First-principles data

SrCa<sub>2</sub>Te<sub>3</sub> [Immm] by LDA => polycrystalline shear wave velocity 2.321 km s⁻¹, Debye characteristic temperature from elastic data 242.7 K
Ba4Sr2AlGaO2 [I4/mmm] by PBEsol => polycrystalline shear wave velocity 2.139 km s⁻¹, Debye characteristic temperature from elastic data 229.2 K
Ag<sub>2</sub>CdSiS<sub>3</sub>Te [Cm] by PBEsol => polycrystalline shear wave velocity 1.807 km s⁻¹, Debye characteristic temperature from elastic data 211.9 K
Zn<sub>2</sub>AlGa<sub>3</sub>Se<sub>8</sub> [R-3m] by MACE-MPA-0+D3(BJ) (machine-learned potential) => polycrystalline shear wave velocity 2.277 km s⁻¹, Debye characteristic temperature from elastic data 274.0 K
Ba2SrIn2As2P2 [Cm] by MACE-MPA-0+D3(BJ) (machine-learned potential) => polycrystalline shear wave velocity 2.050 km s⁻¹, Debye characteristic temperature from elastic data 222.4 K
Cd<sub>2</sub>HgO<sub>3</sub> [Cc] by SevenNet-0+D3(BJ) (machine-learned potential) => polycrystalline shear wave velocity 1.884 km s⁻¹, Debye characteristic temperature from elastic data 260.3 K
Hf<sub>6</sub>ZrTiN<sub>2</sub> [Fm-3m] by r2SCAN => polycrystalline shear wave velocity 2.728 km s⁻¹, Debye characteristic temperature from elastic data 344.9 K
Pu<sub>2</sub>RuOsB<sub>8</sub> [Amm2] by PET-OMat-S (machine-learned potential) (remark: not the ground state) => polycrystalline shear wave velocity 3.853 km s⁻¹, Debye characteristic temperature from elastic data 582.7 K
Mo<sub>5</sub>WFe<sub>2</sub>S<sub>8</sub> [P1] by MACE-MPA-0 (machine-learned potential) => polycrystalline shear wave velocity 2.379 km s⁻¹, Debye characteristic temperature from elastic data 306.7 K
Sc<sub>8</sub>BiSbTe<sub>6</sub> [Fmm2] by PET-OMat-S (machine-learned potential) => polycrystalline shear wave velocity 2.407 km s⁻¹, Debye characteristic temperature from elastic data 268.4 K
Zr2TeSe [Amm2] by HSE06 => polycrystalline shear wave velocity 3.076 km s⁻¹, Debye characteristic temperature from elastic data 364.6 K
Mg2Y2Pd8Sn3Pb [Cm] by SevenNet-0 (machine-learned potential) => polycrystalline shear wave velocity 1.304 km s⁻¹, Debye characteristic temperature from elastic data 165.5 K
Rb<sub>6</sub>Tl<sub>3</sub>AsP<sub>2</sub> [C2] by r2SCAN => polycrystalline shear wave velocity 1.254 km s⁻¹, Debye characteristic temperature from elastic data 123.5 K
Y<sub>4</sub>CBiSb [Cmcm] by MACE-MPA-0 (machine-learned potential) => polycrystalline shear wave velocity 1.902 km s⁻¹, Debye characteristic temperature from elastic data 214.1 K
Be<sub>2</sub>Mg<sub>4</sub>Te<sub>3</sub>Se<sub>2</sub>S [Cm] by PET-OMAD-S (machine-learned potential) => polycrystalline shear wave velocity 2.068 km s⁻¹, Debye characteristic temperature from elastic data 235.7 K
Hg<sub>2</sub>MgCd<sub>5</sub>Te<sub>8</sub> [Pm] by PET-OMat-S (machine-learned potential) => polycrystalline shear wave velocity 1.492 km s⁻¹, Debye characteristic temperature from elastic data 150.5 K
IrRh<sub>3</sub>P<sub>8</sub> [P1] by SevenNet-l3i5 (machine-learned potential) => polycrystalline shear wave velocity 2.505 km s⁻¹, Debye characteristic temperature from elastic data 338.7 K
Rb2CaZn2Se3S [Cm] by SevenNet-0 (machine-learned potential) => polycrystalline shear wave velocity 1.688 km s⁻¹, Debye characteristic temperature from elastic data 183.8 K
CaMg3C6 [Pm] by Hartree-Fock => polycrystalline shear wave velocity 4.306 km s⁻¹, Debye characteristic temperature from elastic data 589.3 K
Co2Pt2NiRh2 [Pm] by SevenNet-l3i5 (machine-learned potential) => polycrystalline shear wave velocity 2.327 km s⁻¹, Debye characteristic temperature from elastic data 328.6 K
Ga<sub>4</sub>AsP<sub>2</sub>Bi [P-42m] by SG4 => polycrystalline shear wave velocity 2.542 km s⁻¹, Debye characteristic temperature from elastic data 295.4 K
Zn2Sn2P2BiSb [P1] by PET-MAD-S 1.6 (machine-learned potential) => polycrystalline shear wave velocity 2.244 km s⁻¹, Debye characteristic temperature from elastic data 246.8 K
Ru<sub>2</sub>Ni<sub>6</sub>Si<sub>3</sub>Ge [Pm] by PET-OMat-S (machine-learned potential) => polycrystalline shear wave velocity 2.823 km s⁻¹, Debye characteristic temperature from elastic data 413.4 K
MoCrAs<sub>2</sub>P<sub>2</sub> [Cm] by PET-OMat-S (machine-learned potential) => polycrystalline shear wave velocity 3.706 km s⁻¹, Debye characteristic temperature from elastic data 496.0 K